Within DFT-r2SCAN, Fe3Ge2 in R-3m is found to have a B0 of 123 GPa.
Within r²SCAN+rVV10, GdTe3 (gadolinium tritelluride) in Cmcm is found to have a B0 of 46 GPa.